{"compound": "B12P6As3Bi2Sb", "space_group": "Pm", "method": "PBEsol", "excess enthalpy over a mechanical mixture of Pmm2 B4P2AsSb and Pmm2 B4P2AsBi [meV per atom]": 0.645}